First-principles data

gas-phase ion-pair formation e⁻ + SnH3(NEt2) → SnH2(NEt2)⁺ + H⁻ + e⁻ by ωB97M-V//ωB97X-D3(BJ) (remark: not checked against measurements) → thermodynamic threshold energy at 0 K 8.75 eV
gas-phase dissociative ionization e⁻ + Hdmamp → CH2NMe2⁺ + (CH3)2COH + 2 e⁻, parent molecule: 1-dimethylamino-2-methyl-2-propanol by B2GP-PLYP-D3(BJ)//ωB97X-D3(BJ) (remark: this method's mean absolute error is over its lab check's limit) → thermodynamic threshold energy at 0 K 8.60 eV
polar dissociation of an isolated NiHF molecule to NiF⁺ and H⁻ by electron impact by B2GP-PLYP-D3(BJ)//ωB97X-D3(BJ) (remark: not checked against measurements) → thermodynamic threshold energy at 0 K 11.45 eV
polar dissociation of an isolated NbF₂Cl₂ molecule to NbF₂Cl⁺ and Cl⁻ by electron impact by PBE0-D3(BJ)//ωB97X-D3(BJ) (remark: not checked against measurements) → thermodynamic threshold energy at 0 K 8.91 eV
gas-phase ion-pair formation e⁻ + SnEtCl → SnEt⁺ + Cl⁻ + e⁻ by CCSD(T)//ωB97X-D3(BJ) (remark: not checked against measurements) → thermodynamic threshold energy at 0 K 7.15 eV
gas-phase dissociative electron attachment e⁻ + MoO2Cl2(NHMe2) → MoO2Cl(NHMe2) + Cl⁻ by r2SCAN-D4//ωB97X-D3(BJ) (remark: not checked against measurements) → thermodynamic threshold energy at 0 K 0.03 eV
the gas-phase dissociative electron attachment e⁻ + SiMe2(SMe) → SiMe(SMe)⁻ + CH3 by CCSD(T)//ωB97X-D3(BJ) (remark: not checked against measurements) → thermodynamic threshold energy at 0 K 1.63 eV
the gas-phase dissociative ionization e⁻ + AlH2(NMe3) → AlH(NMe3)⁺ + H + 2 e⁻ by r2SCAN-D4//ωB97X-D3(BJ) (remark: not checked against measurements) → thermodynamic threshold energy at 0 K 8.75 eV
gas-phase ion-pair formation e⁻ + Al(iBu) → Al⁺ + iBu⁻ + e⁻ by CCSD(T)//ωB97X-D3(BJ) (remark: not checked against measurements) → thermodynamic threshold energy at 0 K 8.68 eV
gas-phase dissociative ionization e⁻ + Al(NMe3) → Al + NMe3⁺ + 2 e⁻ by r2SCAN-D4//ωB97X-D3(BJ) (remark: not checked against measurements) → thermodynamic threshold energy at 0 K 8.16 eV
the gas-phase ion-pair formation e⁻ + Cu(acac)(NH3) → Cu(acac)⁻ + NH3⁺ + e⁻, acac: acetylacetonato by r2SCAN-D4//ωB97X-D3(BJ) (remark: not checked against measurements) → thermodynamic threshold energy at 0 K 10.74 eV
reaction CH₂Cl(g) + e⁻ → CH₂⁻(g) + Cl(g) by ωB97M-V//ωB97X-D3(BJ) (remark: not checked against measurements) → thermodynamic threshold energy at 0 K 3.45 eV
gas-phase dissociative ionization e⁻ + Ru(CO)3(CNMe) → Ru(CO)2(CNMe)⁺ + CO + 2 e⁻, CNMe: methyl isocyanide by ωB97M-V//ωB97X-D3(BJ) (remark: not checked against measurements; far from the other functionals) → thermodynamic threshold energy at 0 K 7.88 eV
ionizing electron–SnH(NH₂) collision in the gas phase that yields the SnH cation, a neutral NH₂ fragment and 2 free electrons by B2GP-PLYP-D3(BJ)//ωB97X-D3(BJ) (remark: not checked against measurements) → thermodynamic threshold energy at 0 K 10.45 eV
gas-phase dissociative ionization e⁻ + PH2(tBu) → PH2⁺ + tBu + 2 e⁻ by ωB97M-V//ωB97X-D3(BJ) (remark: not checked against measurements) → thermodynamic threshold energy at 0 K 12.47 eV
the gas-phase ion-pair formation e⁻ + IrH(PF3)2 → IrH(PF3)⁺ + PF3⁻ + e⁻ by PBE0-D3(BJ)//ωB97X-D3(BJ) (remark: not checked against measurements) → thermodynamic threshold energy at 0 K 10.21 eV
the gas-phase dissociative electron attachment e⁻ + Te(SiH3) → Te + SiH3⁻ by r2SCAN-D4//ωB97X-D3(BJ) (remark: not checked against measurements) → thermodynamic threshold energy at 0 K 1.33 eV
the gas-phase dissociative ionization e⁻ + Mo(C2H4)(CO) → Mo(C2H4) + CO⁺ + 2 e⁻ by ωB97M-V//ωB97X-D3(BJ) (remark: not checked against measurements; a ground state's spin is unsure) → thermodynamic threshold energy at 0 K 15.30 eV
the gas-phase ion-pair formation e⁻ + Ga(CF3)3 → Ga(CF3)2⁻ + CF3⁺ + e⁻ by r2SCAN-D4//ωB97X-D3(BJ) (remark: not checked against measurements) → thermodynamic threshold energy at 0 K 9.17 eV
gas-phase dissociative electron attachment e⁻ + GeCl3(StBu) → GeCl2(StBu)⁻ + Cl by ωB97M-V//ωB97X-D3(BJ) (remark: not checked against measurements) → thermodynamic threshold energy at 0 K 0.45 eV
the gas-phase dissociative electron attachment e⁻ + Fe(CO)3(NH3) → Fe(CO)2(NH3)⁻ + CO by B2GP-PLYP-D3(BJ)//ωB97X-D3(BJ) (remark: not checked against measurements; spin-contaminated; a ground state's spin is unsure) → thermodynamic threshold energy at 0 K 1.62 eV
gas-phase dissociative electron attachment e⁻ + TeCl(OMe) → TeCl + OCH3⁻ by r2SCAN-D4//ωB97X-D3(BJ) (remark: not checked against measurements) → thermodynamic threshold energy at 0 K 0.66 eV
appearance of H⁺ from gaseous CF₃OCHF₂ under electron impact (co-products: CF₃OCF₂ + 2 e⁻), parent molecule: difluoromethyl trifluoromethyl ether by r2SCAN-D4//ωB97X-D3(BJ) → thermodynamic threshold energy at 0 K 17.81 eV
gas-phase ion-pair formation e⁻ + Mg(iPr-amd) → Mg⁺ + iPr-amd⁻ + e⁻, iPr-amd: N,N'-diisopropylacetamidinato by B2GP-PLYP-D3(BJ)//ωB97X-D3(BJ) (remark: not checked against measurements) → thermodynamic threshold energy at 0 K 8.23 eV